Calculated properties

At the RPBE level, LaNiSb in P63/mmc (compare: mixture) shows a volume in RPBE of 24.63 Å³ per atom and a formation energy in RPBE of -0.871 eV per atom.
At the PBE level, LiAlW2N4 in P-3m1 shows a density of 10.06 g/cm³, an energy above competing phases of -14 meV/atom and a cohesive energy of 6.12 eV/atom.
According to r²SCAN+U, Rb2NiPtF6 in I4/mmm, no. 139 has a volume of 16.2 Å³/atom.
According to r²SCAN+D3, 3R-tantalum carbosulfide in R-3m, no. 166 has a formation energy of -1.07 eV/atom.
At the r2SCAN level, LuHfNbO6 in Pc, no. 7 shows a density of 8.56 g/cm³, an energy above competing phases of 38 meV/atom and a cohesive energy of 7.31 eV/atom.
According to G₀W₀@r²SCAN, Si3O6N in Cmc21 (start: r²SCAN) has a least direct gap by G0W0 from r2SCAN of 10.01 eV and an excess of the least direct gap over the band gap by G0W0 from r2SCAN of 0.02 eV.
At the r2SCAN level, Ca2OsH6 in Fm-3m, no. 225 shows a magnetic moment of 0.00 μB/atom.
At the r²SCAN+rVV10 level, WOF3 in P42/mnm, no. 136 shows a formation energy of -2.58 eV/atom.